DFT results

Task: estimate the RPBE-D3//r2SCAN+rVV10 result for SiH4 on GaN(0001) where each top Ga atom carries either OH (three in four) or H2O (one in four) (coverage 0.95 per nm², reacted: split into SiOH4 (with OH from the surface, unbound) and H (on Ga), 1 Si-H bond opened) (remark: not checked against measurements; the slab has an unscreened polarization field; the surface is metastable, as it has a lower form; other products may be lower).
Answer: reaction energy for chemisorption from the gas, with reaction at the surface (negative = exothermic) -0.61 eV

Task: estimate the DLPNO-CCSD(T)/CBS//B3LYP-D4 plus ωB97M-V/SMD solvation with no outer waters result for the reaction [NbOF3(OH)(H2O)]⁻ + HF ⇌ [NbOF4(H2O)]⁻ + H2O in aqueous solution (remark: not checked against measurements, and ωB97M-V/SMD's mean absolute error on binding constants is 8.1 log units).
Answer: log Keq at 25 °C 8.4

Q: What does LAK + Boltzmann transport with a constant mean free path give for tetragonal CaBe2Ge2 [P4/nmm] (geometry optimized at the r²SCAN level) (remark: the same calculation in r2SCAN missed its lab check; so anisotropic that a polycrystal's value can lie far from the mean)?
A: The low-field ordinary Hall constant at 295 K for a field applied along the a direction (positive if hole-like) is 6.03 ×10⁻¹⁰ m³/C, the ordinary weak-field Hall coefficient at 295 K with the field along the c axis (negative for electron-like carriers) is 2.10 ×10⁻¹⁰ m³/C and the orientation-averaged normal Hall coefficient at 295 K (low field, negative for n-type conduction) is 4.72 ×10⁻¹⁰ m³/C.

Task: estimate the optB88-vdW//rev-vdW-DF2 result for the reaction Ru(C2H5)Cp(CO)2(g) + CH3OH(g) → Ru(s) + 7/2 C2H4(g) + 3 CO(g) (remark: this method missed its lab check, putting depositions too far uphill).
Answer: electronic energy change of the reaction, ΔE 3.90 eV, Gibbs free energy change at 200 °C for gaseous reactants and products each at 1 bar 0.20 eV, Gibbs free energy change at 300 °C for gaseous reactants and products each at 1 bar -0.49 eV and Gibbs free energy change at 400 °C for gaseous reactants and products each at 1 bar -1.17 eV

Task: estimate the HSE06 on r2SCAN+rVV10 geometries result for polar orthorhombic (Pca21) Hf0.5Zr0.5O2 with Ti on 6.25% of the cation sites ((001) film at +2% biaxial strain, one quasi-random Hf15Zr15Ti2O64 cell, uniform polarization reversal with oxygen crossing the cation planes, through Pbcm) (remark: not checked against measurements).
Answer: polarisation switching barrier 195.7 meV per formula unit

Q: What does r2SCAN give for an In atom (with a share of the trapped electrons; neighbours O at 2.14, 2.23 and 2.27 Å; nearest metal In at 2.88 Å; 3.55 Å from the defect) at interstitial H (charge -1; as a hydroxyl; nearest metals Zn at 2.2 Å, In at 2.4 Å, In at 2.6 Å, Ga at 2.7 Å and Zn at 3.2 Å) in amorphous In-Ga-Zn oxide (In:Ga:Zn = 4:1:1) (remark: not checked against measurements; a learned potential made the glass; the structure isn't a minimum in HSE06; metals trap two of the electrons, and in HSE06 such forms are almost never as stable as charge +1; includes a lasting rearrangement of the glass; without the cell's charged background, about 0.2 eV higher per unit of positive charge; with the core hole its sign may differ)?
A: The initial-state In 1s binding energy relative to the average for indium in the defect-free film is 0.53 eV and the initial-state indium 1s core-electron binding energy minus that of the same atom without the defect is 0.82 eV.

Q: What does DD-PBE0 on HSE06 geometries give for silver substituting for zinc in wurtzite ZnO (charge 0, spin 1/2, about C3v symmetry, nucleus: Zn with 4 O at 1.95 to 1.98 Å, 3.23 Å from the atom with the most spin, mean of 3 alike) (remark: the isotropic part lacks core polarization)?
A: The isotropic part of the zinc-67 hyperfine coupling is -2.97 MHz and the axial hyperfine parameter b(⁶⁷Zn) (where A∥ = a + 2b) is 0.59 MHz.

Q: What does scalar-relativistic r2SCAN give for an isolated neutral Li–As atom pair (lowest-energy electronic solution found, classical scattering integral over the repulsive part of the pair potential, As impact on Li at rest, energy as E_lab) (remark: not checked against measurements)?
A: The nuclear stopping cross section at 1180 eV is 310 eV Å², the nuclear stopping cross section at 3539 eV is 479 eV Å², the nuclear stopping cross section at 11796 eV is 631 eV Å² and the nuclear stopping cross section at 35387 eV is 715 eV Å².

Task: estimate the HSE06 result for a defect pair of a substitutional arsenic impurity and carbon in an interstitial position in diamond cubic Si [Fd-3m] (minimum-energy configuration at every charge state).
Answer: lowest principal value of the force dipole tensor at defect charge q = 0 (positive when it dilates the crystal) -4.0 eV, intermediate principal elastic dipole component, charge 0 (sign convention: positive = expansive) 4.1 eV and elastic dipole tensor, max. principal value (q = 0, > 0 for expansion) 15.4 eV

Task: estimate the r2SCAN result for a Zn atom (bonded to 4 O; 3.92 Å from the defect) at an O vacancy holding one H (charge +1; as H on metal; the missing O was bonded to 1 In and 2 Ga; nearest metals In at 2.0 Å, Ga at 2.7 Å, Ga at 2.9 Å, Zn at 3.2 Å and Zn at 3.3 Å) in amorphous InGaZnO4 with a low mass density of 4.75 g cm⁻³ (remark: not checked against measurements; a learned potential made the glass; includes a lasting rearrangement of the glass; without the cell's charged background, about 0.2 eV higher per unit of positive charge; with the core hole its sign may differ).
Answer: initial-state Zn 1s binding energy relative to the average for zinc in the defect-free film 0.09 eV and initial-state zinc 1s core-electron binding energy minus that of the same atom without the defect -0.03 eV

Q: What does r2SCAN-D4/SMD//B3LYP-D4 give for the aqueous cleavage of the Ge-S bond of Ge(OH)3-SGeH3 (a cluster model of sulfur-passivated germanium) by HCl (3 more waters included explicitly, 1 mol dm⁻³ etchant with its components already associated, proceeds associatively) (remark: this method missed its lab check; the change with temperature is unreliable)?
A: The log10 of the Eyring rate constant per bond (s⁻¹) at 80 °C and 1 M preassociated etchant is 0.9.

Task: estimate the harmonic transition-state theory on rev-vdW-DF2 result for the reaction CH3OH* + F* → CH3O* + HF* on the W(110) surface (remark: this method missed its lab check on barriers; a lower minimum lies just before the saddle).
Answer: log10 of the forward rate constant in s⁻¹ at 200 °C, per site at unit coverages 8.9, log10 of the forward rate constant in s⁻¹ at 300 °C, per site at unit coverages 9.6 and log10 of the forward rate constant in s⁻¹ at 400 °C, per site at unit coverages 10.2